DFT results

O-deficient site (V_O) with added N close to the a-Al2O3/a-InGa3Zn2O8 interface, at a depth of 0.4 Å in amorphous Al2O3 from interface 2 by TASK (remark: one site in one model; a metastable level in HSE06; the same calculation in HSE06 missed its lab check) -> Fermi level above the amorphous InGa3Zn2O8 VBM at which charge states 0 and -1 have equal formation energy 0.91 eV